DFT results

Calculations on the reaction O-H* + InMe3 → O-InMe2* + CH4 (InMe3 = trimethylindium) at a full inhibitor layer of (dimethylamino)trimethylsilane (bound by SiMe3(NMe2) + H* → SiC3H9* + C2H7N; 2.5 per nm²), less one molecule per cell, on a-HfO2 with a surface OH coverage of 6.7 per nm² (1.19 nm² of surface per supercell) with HSE06-D3(BJ)//r²SCAN+rVV10 (remark: not checked against measurements; one patch of a glass that a learned potential made) yield a transition-state energy (relative to the separated reactants) of -0.40 eV, an activation barrier (from the adsorbed state) of 0.97 eV, a shift of the transition-state energy by the inhibitor (inhibited less uninhibited surface, each at its best site) of 0.44 eV, a reaction energy (from the separated reactants to the adsorbed products) of -1.10 eV and a reaction energy (from the separated reactants to the separated products) of -2.06 eV.

With r²SCAN+rVV10, we obtain for the reaction C4H7O2* → C4H7O* + O* at a full inhibitor layer of butanoic acid (bound by nPrCOOH → C4H7O2* + ½ H2; 5.6 per nm²) on clean TiN (100) facet (1.78 nm² of surface per supercell) (remark: this method missed its lab check on layers' densities and losses; the products may lie far above their lowest places) a reaction energy (to the adsorbed products) of 2.12 eV.